DFT results

Q: What does HSE06 give for the point defect V(Se)^{0} (site 1 of 5) in monoclinic W3TaS3Se5 in Cm (relative to the pure elements, supercell of 24 atoms) (remark: doubtful: it includes the strain energy of another functional's geometry)?
A: The defect formation enthalpy ΔH_f is 3.37 eV.

Task: estimate the HSE06 result for tetragonal ZnCa4O5 (110) in I4 (10.4 Å thick).
Answer: electron affinity 0.98 eV

Q: What does SevenNet-l3i5 (machine-learned potential) give for monoclinic Al2Fe3MnB4 in Cm?
A: The VRH shear modulus G is 93.98 GPa, the Hill Young's modulus E_H is 244.6 GPa, the frequency of the highest optical mode at Γ in the computed cell is 742.5 1/cm, the ΔE_mix vs. Cmmm Mn2AlB2 and Cmmm Fe2AlB2 is -4.885 meV per atom, the Poisson's ratio ν_H in the Hill approximation is 0.301 and the isotropic aggregate V_P is 7.546 km s⁻¹.

Task: estimate the PBEsol result for monoclinic MnVHfSi2 in C2/m.
Answer: bulk modulus B_0 175 GPa

Task: estimate the SCAN+rVV10 result for the (110) surface of Tl4InBr5 in I4/m (14.6 Å film).
Answer: electron affinity 2.89 eV

Q: What does PBEsol give for orthorhombic IrNbB3 (001) in Cmcm (6.3 Å thick)?
A: The work function φ is 5.14 eV.

Task: estimate the PBEsol+D3 result for the point defect Ba(Sr) in hexagonal Hg3Sr in P63/mmc (with 25% barium).
Answer: N(E) within ~0.4 eV of E_F 0.526 states/eV per atom

Task: estimate the WC result for the point defect As(Al)^{0} (next to 4 As) in orthorhombic AlInPAs in Pmm2 (relative to the pure elements, supercell of 32 atoms) (remark: doubtful: it includes the strain energy of another functional's geometry).
Answer: defect formation enthalpy ΔH_f 2.26 eV

Task: estimate the HISS result for tetragonal SnIn2Au4Sb in I4/mmm.
Answer: calculated bandgap 0.00 eV

Q: What does PBEsol give for the point defect K(Sr) in monoclinic ZnSrF4 in C2/c (on 1 of 4 sublattice sites)?
A: The net spin magnetic moment per cell is 1 Bohr magnetons and the highest spin moment of any atom is 0.071 Bohr magnetons.

Task: estimate the r2SCAN+D4 result for the point defect As(Se) (site 2 of 3) in triclinic ordered BaSe1.5S0.5 in P1 (on 1 of 18 sublattice sites) (remark: doubtful: it includes the strain energy of another functional's geometry).
Answer: substitution energy 1.33 eV

Q: What does PBEsol give for the point defect Rh(Sn) in orthorhombic SnSrO3 in Imma (with 12.5% rhodium)?
A: The net spin magnetic moment per cell is 1 Bohr magnetons and the highest spin moment of any atom is 0.527 Bohr magnetons.

Q: What does HSE06 give for trigonal Ta2SrO6 (11-20) in P-31m (10.6 Å thick)?
A: The calculated min. direct gap is 5.897 eV.
In the lab, bulk Ta2SrO6 (orthorhombic, Pnma) shows a band gap of 4.4 eV.

Q: What does M06-SX give for triclinic ZnN6 in P1?
A: The calculated largest energy gap near the Fermi level is 5.507 eV and the calculated highest occupied to lowest unoccupied eigenvalue gap is 5.507 eV.

Q: What does SG4 give for monoclinic Al3Ca2Se6 in C2/m?
A: The V/N is 22.5 Å³ per atom.

Q: What does r2SCAN give for the (010) surface of Zr2CoGe2 in C2/m (5.9 Å film)?
A: The work function φ is 4.19 eV.

Q: What does HSE06 give for the point defect Ta(Hf) (13-fold site) in monoclinic Pd4Hf3Ge2Si2 in C2/m (on 1 of 9 sublattice sites)?
A: The substitution energy is 1.68 eV.

Q: What does SevenNet-0 (machine-learned potential) give for orthorhombic NiCo3Ti4 in Amm2?
A: The V/N is 13.4 Å³ per atom.

Task: estimate the HSE06 result for the (311) surface of TaW in Fd-3m (7.7 Å film).
Answer: calculated bandgap 0.00 eV

Q: What does TM give for the point defect Fe(W) in cubic Mn4CrW in F-43m (on 1 of 4 sublattice sites) (remark: doubtful: it includes the strain energy of another functional's geometry)?
A: The substitution energy is 0.68 eV.

Task: estimate the PBEsol result for the point defect Sn(Al) (site 3 of 3) in monoclinic ordered Sc0.5Al0.5N in C2/m (on 1 of 8 sublattice sites).
Answer: substitution energy 3.92 eV

Task: estimate the r2SCAN result for orthorhombic MoZrSi (010) in Pnma (3.5 Å thick).
Answer: surface energy σ 2.41 J m⁻²

Task: estimate the HSE06 result for the point defect Zr(Sc) in monoclinic GaIn2ScN4 in Cm (on 1 of 4 sublattice sites).
Answer: substitution energy 1.78 eV

Q: What does MEAM (force field) give for Cu3Au-type Cu3Pt (111) (10.6 Å thick)?
A: The surface energy σ is 1.38 J m⁻².